DFT results

clean wz-ZnO(10-10) surface, ordered monolayer of the carboxylic acid C11H5F17O2 (R-COOH → RCOO* + H*, R = 1H,1H,2H,2H-perfluorodecyl, H* on a surface anion), 2.39 molecules per square nanometre, with 2 in the computational cell by BEEF-vdW on rev-vdW-DF2 geometries (remark: not checked against measurements) => per-molecule reaction energy ΔEr (from the uncoated surface and gaseous reactant, ΔEr < 0 favorable) -2.94 eV
amorphous In-Ga-Zn-O (In:Ga:Zn = 4:2:3), metal with a share of the trapped electrons at an O vacancy holding one H (charge -1; with two electrons trapped on metals) by r2SCAN (remark: such values missed their lab check, which had only other elements; a learned potential made the glass; most sites may ionize in a larger cell; some sites include a lasting rearrangement of the glass; most sites are probably less stable than at charge +1) => mean magnitude of the ¹¹⁵In quadrupolar coupling constant C_Q over 27 sites where that atom is In 247 MHz, smallest absolute ¹¹⁵In quadrupole coupling constant C_Q among 27 sites where the atom is In 117 MHz, largest ¹¹⁵In NMR quadrupolar coupling magnitude C_Q among 27 sites where the atom in question is indium 454 MHz, standard deviation (1σ) of the magnitude of the ¹¹⁵In quadrupolar coupling constant C_Q over 27 In sites 73 MHz, site-averaged magnitude of C_Q for ¹¹⁵In coordinated to 3 O (9 sites) 271 MHz
uncovered Au(111) surface, reaction SiH2Cl2 → SiH2Cl* + Cl* (dissociative adsorption), 1.16 nm² surface cell by RPBE//r2SCAN+rVV10 (remark: r2SCAN+rVV10 missed its lab check on barriers; a lower path may exist) => Ea (relative to the adsorbed state) 1.63 eV, transition-state energy relative to the separated reactants 1.99 eV, Ea,rev 0.77 eV, overall kinetic barrier (largest cumulative energy climb between any state and a later one) 1.99 eV
RhCl(CO)2 adsorbed on Rh(100) by RPBE//rev-vdW-DF2 (remark: the same calculation in rev-vdW-DF2 missed its lab check on binding energies; some starts fell apart, so it may be short-lived) => ΔG_ads (harmonic approximation, 200 °C, 10 Pa) -1.08 eV, ΔG_ads (harmonic approximation, 300 °C, 10 Pa) -0.81 eV, ΔG_ads (harmonic approximation, 400 °C, 10 Pa) -0.53 eV
surface reaction NH_ad → H_ad + N_ad on Mo(321) in the presence of 14.4 coadsorbed NH per nm², surface cell area 1.11 nm² by rev-vdW-DF2 (remark: this method missed its lab check on clean surfaces' barriers; the layer rearranges into a higher form than its reference, and a lower one may exist; the search may have missed a lower arrangement of the layer) => activation energy from the adsorbed reactant 0.89 eV, Ea,rev (from separately adsorbed products) 1.40 eV, ΔETS relative to the clean surface (gas-phase reference for both) 0.84 eV
α-cristobalite SiO2(101) with 4.9 Q³ silanols/nm², O atom (in C3H9O4Si; bonded to O and Si; accepting an H bond from O) of the adsorbed product of the step O-SiHMe(OEt)* + O3 → O-SiMe(OEt)(OOOH)* (earlier: SiHMe(OEt)2 binds at O-H and loses OEt as EtOH), surface concentration Γ = 0.61 nm⁻² by r2SCAN ΔSCF on r2SCAN+rVV10 geometries (remark: its lab check passed, but had no case like this; the product may have lower forms) => O 1s core-level shift excluding final-state screening, relative to the same line of the substrate 1.41 eV
RuF5* → RuF4* + F* step on Al-terminated RuAl(100) at a CH3 precoverage of 5.6 nm⁻², surface cell area 1.07 nm² by RPBE//rev-vdW-DF2 (remark: the layer rearranges into a higher form than its reference, and a lower one may exist; any barrier to entering the layer is left out) => energy of the activated complex relative to the reactant in the gas phase -4.93 eV
a-InZnO (In:Zn = 1:3), Zn atom (bonded to 5 O; 3.41 Å from the defect) at an O vacancy with one H 3.9 Å away (charge -1; as H on metal; the missing O was bonded to 1 In and 3 Zn; the metals nearest to the vacant site are Zn at 1.5 Å, Zn at 1.7 Å, Zn at 1.8 Å, Zn at 2.6 Å and Zn at 2.9 Å) by HSE06 on r2SCAN geometries (remark: such values missed their lab check; a learned potential made the glass; metals trap two of the electrons, and in HSE06 such forms are almost never as stable as charge +1) => zinc-67 quadrupolar coupling C_Q 10.2 MHz
Ru(CH2CHCH2)2(cod) adsorbed on Ru(0001) precovered with 7.5 CO per nm², 1.59 nm² cell, cod: 1,5-cyclooctadiene by rev-vdW-DF2 => Bader net charge Q_ads 0.44 e, ΔWF on adsorption -1.39 eV, highest unscaled harmonic adsorbate frequency ω_max 3136 1/cm
W(CO)6 on hydroxylated monoclinic HfO2(001) with 7.6 bridging OH per nm², adsorbed without dissociation, 0.95/nm² by rev-vdW-DF2//r2SCAN+rVV10 (remark: not checked against measurements) => adsorption energy, negative when adsorption is favourable -0.54 eV
a-GaZnO (Ga:Zn = 5:1), Ga atom (with a share of the trapped electrons; neighbours O at 1.91, 1.91 and 1.92 Å; nearest metal Zn at 2.48 Å; 1.78 Å from the defect) at an O vacancy holding one H (charge -1; as H on metal; the missing O was bonded to 2 Ga and 2 Zn; nearest metals Zn at 1.6 Å, Ga at 1.8 Å, Ga at 2.1 Å, Zn at 2.2 Å and Ga at 3.2 Å) by r2SCAN (remark: a learned potential made the glass; metals trap two of the electrons) => excess s-electron population in the atomic sphere over that of the same atom in the absence of the defect 0.16
decomposition of SiH3Cl* to SiH3* + Cl* on Ru/Si-terminated RuSi(110) in the CsCl structure type, preloaded with 12.3 F/nm², surface cell area 0.97 nm² by harmonic transition-state theory on RPBE//rev-vdW-DF2 (remark: the layer has a lower arrangement that the search missed; the barrier may be far too high, as the path may not begin at the reactant's lowest pose; the surface itself rearranges; counts from the reactant's rearranged layer; the top may be too high, as its layer is in a higher form than the reactant's; may include a further rebuilding of the surface; only an estimate, as no saddle converged) => common logarithm of the reaction probability per surface collision from the gas phase at 300 °C, layer blocking not included -26.7